Calculations on ZrC12 in No. 225 (constrained to the ZrB12 lattice) with SevenNet-0 (machine-learned potential) yield a lowest optical phonon frequency at Γ (imaginary shown as negative) of -620.7 cm⁻¹.
Calculations on C5H6O2 in P21/c with rVV10 yield a lowest optical phonon frequency at Γ (imaginary shown as negative) of 26.84 cm⁻¹.
Calculations on MnFe4Co2Pd in No. 139 with DFT (PBEsol) yield a lowest optical phonon frequency at Γ (imaginary shown as negative) of 77.94 cm⁻¹.
Calculations on Sc5NiAg4 in P4/mmm with HSE06 hybrid DFT yield a lowest optical phonon frequency at Γ (imaginary shown as negative) of 46.60 cm⁻¹.
With SevenNet-0 (machine-learned potential), we obtain for TiMo5Ge2 in No. 115 a lowest optical phonon frequency at Γ (imaginary shown as negative) of 90.91 cm⁻¹.
Calculations on MgIn2CdCl6 in R3 with DFT (PBEsol) yield a lowest optical phonon frequency at Γ (imaginary shown as negative) of 29.19 cm⁻¹, an ε∞ (isotropic average) of 4.223 and a direction-averaged n(0) of 2.055.
Calculations on CdHgSSe in No. 156 with MACE-MPA-0 (machine-learned potential) yield a lowest optical phonon frequency at Γ (imaginary shown as negative) of 30.78 cm⁻¹.
With PET-OMat-S (machine-learned potential), we obtain for ScWB2 in No. 38 a lowest optical phonon frequency at Γ (imaginary shown as negative) of 240.0 cm⁻¹.
With DFT (PBEsol), we obtain for Al3S4 in No. 12 a lowest optical phonon frequency at Γ (imaginary shown as negative) of 127.8 cm⁻¹.
With PET-OMat-S (machine-learned potential), we obtain for Nb2Pd7 in No. 12 a lowest optical phonon frequency at Γ (imaginary shown as negative) of -108.9 cm⁻¹.
With SevenNet-0 (machine-learned potential), we obtain for W4Mn3 in No. 166 a lowest optical phonon frequency at Γ (imaginary shown as negative) of 59.12 cm⁻¹.
With r2SCAN meta-GGA, we obtain for Ni2Pt7 in No. 69 (remark: doubtful: the result may have an error that comes from the set-up or the analysis) a lowest optical phonon frequency at Γ (imaginary shown as negative) of -246.5 cm⁻¹.